formula	symmetry	case	functional	remark	result	expt.
BaCs2Sn2Te4	C2/m, No. 12	neutral Cs-site vacancy, 27-atom host supercell	HSE06	-	theoretical largest energy gap near the Fermi level 1.016 eV; theoretical HOMO-LUMO energy gap ΔEHL 0.000 eV	-
barium disilicide (BaSi2)	P6/mmm, No. 191	Zn-on-Si substitution, substitution level 1/24	PET-OMat-S (machine-learned potential)	-	substitution energy -0.44 eV	-
AgBiIn	F-43m, No. 216	(110)-oriented surface, 9.6 Å thick film	GGA-PBEsol	doubtful	density of electronic states g(E) within roughly 0.2 eV on either side of the Fermi level 0.585 states/eV per atom	-
Al5CoCu2Ni2	P4mm, No. 99	Zn-on-Cu substitution (next to 8 Al, 5 Cu and 1 Ni), substitution level 1/8	r²SCAN	-	density of electronic states g(E) within roughly 0.4 eV on either side of the Fermi level 0.308 states/eV per atom; DOS spin polarization near EF -0.04 %; maximum spin magnetic moment on a single atom 0.830 μ_B	-
S2SeTeZn4	Pmm2, No. 25	neutral Se-site vacancy, 32-atom host supercell	mBEEF	-	theoretical largest energy gap near the Fermi level 1.830 eV; theoretical HOMO-LUMO energy gap ΔEHL 1.830 eV	-
S2Sc3Te2	C2/m, No. 12	-	r²SCAN	-	mean atomic volume 23.8 Å3/atom	-
Ti4Fe3Pd	P4/mmm	-	SevenNet-0 (machine-learned potential)	-	mean atomic volume 13.7 Å3/atom	-
Co2CuNiP2	P-4m2, No. 115	-	r²SCAN	-	mass density 7.630 g/cm^3; average distance from each atom to its closest neighbor 2.173 angstrom; mean nearest-neighbour (NN) distance of nickel for a coordination number of 8 2.343 angstrom; mean nearest-neighbour (NN) distance of copper for a coordination number of 8 2.343 angstrom	-
AuP4Sn5	I4/mmm, No. 139	-	GGA-PBEsol	-	minimum optical phonon frequency ω_min at the Γ point (imaginary modes negative) 37.36 cm^-1	-
MgRh3Y2	P-3m1, No. 164	(10-10)-oriented surface, 12.1 Å thick film	r2SCAN+SOC	doubtful: it includes the strain energy of another functional's geometry	surface energy γ 1.62 J m-2	-
Fe3Ni3Pt	I4mm, No. 107	(100)-oriented surface, 6.4 Å thick film	r²SCAN	doubtful: the cell's symmetry or starting geometry may have kept it from a lower structure	vacuum work function 4.31 eV	-
Zr3Pd4P2As2	I-42m	-	GGA-PBEsol	-	mean atomic volume 19.2 Å3/atom	-
La4BiTe7	P-4m2	neutral Te vacancy (site 4 of 5), 24-atom cell	GGA-PBEsol	-	density of electronic states g(E) within roughly 0.4 eV on either side of the Fermi level 0.314 states/eV per atom	-
FInS4Sb2	-	As-on-Sb substitution (5-fold site) in a sheet, substitution level 1/8	EV93	doubtful	electron affinity (EA) 3.59 eV	-
C2Hf4InZn	P-6m2, No. 187	Cd-on-In substitution, substitution level 1/4	r²SCAN	-	lattice parameter along the a axis 3.283 angstrom; c lattice constant 14.52 angstrom; avg. dopant–NN distance (12 neighbors) 3.208 angstrom; relative variation of the volume per atom -0.014 %	-
CaI3Tl	-	Hg-on-Tl substitution in a sheet, substitution level 1/6	HSE06	doubtful	ionisation energy 5.63 eV	-
CoRhScSi2	I-4m2, No. 119	-	r2SCAN-L	-	density of electronic states g(E) within roughly 0.2 eV on either side of the Fermi level 0.473 states/eV per atom	-
CNi6Zn2	Fm-3m, No. 225	Al-on-Zn substitution, substitution level 1/8	OFR2	doubtful: it includes the strain energy of another functional's geometry	substitution energy -0.97 eV	-
hexagonal GaInO3	-	Ta-on-Ga substitution, substitution level 1/6	r2SCAN+rVV10	doubtful: the moment doesn't fit the electron count, so bands are partly filled on this k-mesh	total magnetic moment per cell 0.565 μ_B; maximum spin magnetic moment on a single atom 0.169 μ_B	-
EuIr2Si2	I4/mmm, No. 139	(100)-oriented surface, 4.1 Å thick film	HSE06	-	density of electronic states g(E) within roughly 0.2 eV on either side of the Fermi level 0.435 states/eV per atom; DOS spin polarization near EF 5.18 %; maximum spin magnetic moment on a single atom 6.939 μ_B	-
AlCdLa3S7	P63, No. 173	neutral interstitial Li, 24-atom supercell, referenced to the pure elements	SevenNet-l3i5 (machine-learned potential)	-	energy of formation -0.67 eV	-
ordered CdSe0.5Te0.5	Pmc21, No. 26	(110)-oriented surface, 11.5 Å thick film	r²SCAN	-	ionisation energy 5.73 eV	-
phosphorus (P)	Amm2, No. 38	-	optB88-vdW	-	theoretical largest energy gap near the Fermi level 0.830 eV; theoretical HOMO-LUMO energy gap ΔEHL 0.830 eV	P (black phosphorus): band gap 0.3 eV (multilayer)
Au2CdO4	I41/a, No. 88	-	MACE-MPA-0 (machine-learned potential)	-	mean atomic volume 13.4 Å3/atom	-